When the Br adatom on the (100) surface of Cu (copper) (space group Fm-3m, cubic) (non-reconstructed (9 -1 1) slab, steps ∥ [011], 11.4 Å terraces, 7.6 Å of step per Br atom) is calculated with PBEsol (remark: the same calculation in r2SCAN+rVV10 missed its lab check; the binding is too near zero to tell its sign), the step binding energy (most stable step site vs. most stable terrace site, positive if the step is favored) is 0.05 eV, the step energy change Δβ per unit length (Br moved from terrace to step) is -6 meV/Å, the log10 enrichment factor of the preferred step site over the preferred terrace site from dilute-limit Boltzmann statistics at 25 °C is 0.8, the log10 enrichment factor of the preferred step site over the preferred terrace site from dilute-limit Boltzmann statistics at 200 °C is 0.5 and the log10 enrichment factor of the preferred step site over the preferred terrace site from dilute-limit Boltzmann statistics at 400 °C is 0.4.